Simulation summary

monoclinic Sn2HfGeN4 [Cm], +2.25% [100] uniaxial strain by DFT (PBE) -> hole mass (harmonic mean over directions) 0.598 m_e, energy relative to the unstrained cell 3.335 meV/atom, uniaxial stress, positive in tension 3.117 GPa
MnPdNi6 [P4/mmm] by DFT-LDA (remark: doubtful) -> formation energy 0.03 eV/atom
monoclinic HfPtSe4 [P2/m], (100) biaxial strain, ε = -1% by PBE+D3(BJ) -> longest distance from Se to its first shell of neighbours 2.661 Å, strain normal to the (100) plane 0.876 %
orthorhombic sodium fluoroborate, under +3.6% shear between [010] and [001] by DFT (PBE) (remark: doubtful) -> hole mass (harmonic mean over directions) 7.108 m_e
triclinic HfPbGeSiO8 [P-1] by HSE06@PBE -> calculated band gap 2.86 eV
rhombohedral TiTaNb2Co8 [R3m] by MACE-MPA-0 (machine-learned potential) -> lowest optical phonon at the zone centre (negative if imaginary) 71.95 cm⁻¹
indium monoselenide, ultrathin sheet, biaxial in-plane strain ε = -0.5% by DFT (PBE) -> ionization energy 5.97 eV
monoclinic Fe3Rh3AsP2 [Pm] by DFT (PBE) -> formation energy -0.42 eV/atom
CuAu-ordered Ga2PAs [P-4m2], biaxially strained by -3% in the (001) plane, cell otherwise fixed by DFT (PBE) -> lowest optical phonon at the zone centre (negative if imaginary) 77.74 cm⁻¹
monoclinic Cd4Hg4S7Se [Pm], (001) biaxial strain, ε = +1% by SevenNet-0 (machine-learned potential) -> volume 27.4 Å³/atom
monoclinic In2Sc3Al3N8 [Pm] by DFT-LDA (remark: doubtful: it includes the strain energy of another functional's geometry) -> formation energy -1.33 eV/atom
hexagonal SiGe [P6_3/mmc] by DFT (PBE) -> formation energy 0.35 eV/atom
monoclinic Ba3CdF8 [Pm], -1.2% [100] uniaxial strain by DFT (PBEsol) -> volume 16.4 Å³/atom
2H-cuprous aluminate [P6_3/mmc], (0001) biaxial strain, ε = -1.2% by DFT (PBE) -> lattice constant a 2.847 Å, lattice constant c 11.44 Å, density 5.067 g/cm³, mean distance to the nearest neighbour 1.889 Å, shortest distance from Al to its first shell of neighbours 1.913 Å, longest distance from Al to its first shell of neighbours 1.913 Å; vs experiment: unstrained CuAlO2 (delafossite, 2H, P63/mmc): a = 2.863, c = 11.314 Å; unstrained CuAlO2 (rhombohedral, R-3m): density 5.104 g/cm³ (X-ray)
WS2, sheet, +0.5% uniaxial strain along a shortest lattice vector by MACE-MPA-0 (machine-learned potential) (remark: without LO-TO splitting) -> highest zone-center phonon frequency 420 cm-1
orthorhombic TaVO5 [Pmn2_1], (010) biaxial strain, ε = -0.8% by PET-OMAD-S+D3(BJ) (machine-learned potential) -> energy relative to the unstrained cell 1.970 meV/atom, mean in-plane stress, positive in tension -3.008 GPa